Calculated properties

Task: estimate the DFT (r2SCAN) result for Rb$_{19}$BaCu$_4$Sb$_8$ [Cm, no. 8] (remark: doubtful: the moment doesn't fit the electron count, so bands are partly filled on this k-mesh).
Answer: computed largest energy gap near the Fermi level 1.030 eV and computed energy separation between the highest filled and lowest empty states 0.000 eV

Q: What does r2SCAN+D3(BJ) give for AlB2-type ScB2 [P6/mmm]?
A: The near-Fermi-level density of states (DOS, window half-width ≈ 0.4 eV) is 0.270 states/eV per atom.

Q: What does DFT (PBEsol) give for an As substitutional on S (As$_\text{S}$) (site 1 of 5) in 15R-zinc sulfide (on 1 of 15 sublattice sites)?
A: The substitution energy E$_{sub}$ is 2.60 eV.

Q: What does MACE-MPA-0 (machine-learned potential) give for a neutral Zn vacancy (site 3 of 3) in Sr4Zn3Ga [Pmm2] (32-atom cell, from the pure elements) (remark: doubtful: it relaxed to a cell whose proportions differ from the given one's by over 8%)?
A: The defect formation enthalpy ΔH$_f$ is 0.72 eV.

Task: estimate the DFT (PBEsol) result for a (100)-oriented ZrNiSi surface [Imm2, no. 44] (t$_{film}$ = 9.8 Å).
Answer: E$_{vac}$ − E$_F$ 4.30 eV

Task: estimate the hybrid DFT (HSE06) result for a Mg substitutional on In (Mg$_\text{In}$) in In$_2$Ga$_2$AlAs$_5$ [I$\bar{4}$m2, no. 119] (on 1 of 6 sublattice sites).
Answer: computed largest energy gap near the Fermi level 1.079 eV and computed energy separation between the highest filled and lowest empty states 0.000 eV

Q: What does DFT (PBEsol) give for the (11-20) surface of AgCuF6 [R-3] (10.5 Å film)?
A: The E$_{vac}$ − E$_F$ is 8.79 eV.

Task: estimate the MS-PBEl result for a Ru substitutional on Ga (Ru$_\text{Ga}$) (site 2 of 2) in gamma-gallium selenide (on 1 of 14 sublattice sites) (remark: doubtful: it includes the strain energy of another functional's geometry).
Answer: substitution energy E$_{sub}$ 2.94 eV